Simulation summary

Nb6RhAu (Pm-3); HSE06 (remark: doubtful: it includes the strain energy of another functional's geometry); energy of mixing from Nb3Rh and Nb3Au in the Pm-3n structure 3.446 meV/atom